DFT-r2SCAN predicts that La2ScAg (P4mm) has a V/N of 28.7 Å³/atom. DFT-HSE06 predicts that the (10-10) surface of Y2Rh3Si (P63/mmc) (9.5 Å film) has a workfunction of 3.10 eV.